{"compound": "(0001)-oriented α-Al2O3 with its surface hydroxylated to 15.3 bridging OH per nm²", "system": "surface Al atom (bonded to 5 O; 1.4 Å below the adsorbate-free surface's top heavy atom) beside intact adsorbed PF5, adsorbed at an areal density of 0.73/nm²", "method": "r²SCAN ΔSCF on r²SCAN+rVV10 geometries", "remark": "its lab check passed, but had no case like this; at best metastable, as a reacted form is lower; a bond of the surface opens", "E_B(Al 2p3/2) − E_B(substrate Al 2p3/2) [eV]": 0.55, "initial-state Al 2p3/2 chemical shift referenced to the substrate signal [eV]": 0.34, "relaxation contribution to the Al 2p3/2 chemical shift with respect to the substrate peak [eV]": 0.21}